| compound | system | functional | net unpaired spin inside the atomic Voronoi polyhedron [electrons] |
|---|---|---|---|
| silicon-I | defect pair of substitutional N and substitutional Zn, charge 0, spin 1/2, about Cs symmetry, nucleus: Si with 4 Si at 2.36 to 2.38 Å, 3.86 Å from the atom with the most spin, mean of 2 alike | DD-PBE0 on HSE06 geometries | 0.029 |